Simulation summary

[PBE] Sr2PbTiO6 [I4/m]: energy of formation = -2.38 eV per atom
[PBEsol] Ti3CN2 [Immm]: volume = 9.5 Å³ per atom